compound	space group	case	method	result	observed
triclinic NSe<sub>2</sub>Cl<sub>3</sub>	No. 2	-	r2SCAN+D4	magnetic moment 0.00 μB per atom	-
monoclinic CsBHBr<sub>3</sub>	No. 14	-	HSE06+D3	volume 28.3 Å³ per atom	-
tetragonal Mg<sub>4</sub>MnN<sub>4</sub>F	No. 82	-	r2SCAN+rVV10	volume 12.2 Å³ per atom	-
orthorhombic OsTeSe	No. 31	-	HSE06	calculated least direct gap 1.65 eV	-
HfBe5	P6/mmm	-	PBE	density 6.09 g/cm³; energy above competing phases -17 meV/atom; cohesive energy 4.40 eV/atom; states at Fermi level 0.27 per eV per atom	density 6.006 g/cm³ (X-ray density)
RbTlTe2	I-4m2	-	HSE06	calculated least direct gap 0.70 eV	-
orthorhombic ThPdSn intermetallic	No. 62	nonmagnetic calculation	r2SCAN	density 10.67 g/cm³; cohesive energy 5.29 eV/atom; states at Fermi level 0.566 per eV per atom	-
RaSrAt4	P21/m	-	r2SCAN+rVV10	volume 49.9 Å³ per atom	-
ThRuP	P63/mmc	-	r2SCAN+rVV10	formation energy -1.12 eV per atom	-
rhombohedral Ba<sub>2</sub>Mn<sub>3</sub>As<sub>3</sub>F	No. 166	-	r2SCAN+rVV10	formation energy -1.45 eV per atom	-
cubic rubidium chromium fluoride Rb<sub>3</sub>CrF<sub>6</sub>	No. 225	-	r2SCAN+U+rVV10	volume 18.0 Å³ per atom	-
orthorhombic thallium lead telluride Tl<sub>2</sub>Pb<sub>2</sub>Te<sub>3</sub>	No. 43	-	r2SCAN+rVV10	density 8.51 g/cm³; energy above competing phases 31 meV/atom; cohesive energy 3.04 eV/atom	-
rhombohedral aluminum niobium tungsten oxide AlNbWO<sub>7</sub>	No. 146	-	r2SCAN	formation energy -2.73 eV per atom	-
tetragonal lithium iron oxide Li<sub>3</sub>FeO<sub>4</sub>	No. 121	transition: Curie	r2SCAN+U fit to orders	mean-field Curie temperature by the fit to orders 90 K; Curie-Weiss temperature by the fit to orders 90 K; magnon bandwidth by the fit to orders 28 meV; spin-wave stiffness by the fit to orders 69 meV Å²	-
trigonal cesium actinium bismuth sulfide CsAc<sub>5</sub>Bi<sub>4</sub>S<sub>2</sub>	No. 164	-	HSE06	calculated least direct gap 0.83 eV	-
EuMo2Si2C	P4/mmm	-	r2SCAN	formation energy -0.42 eV per atom	-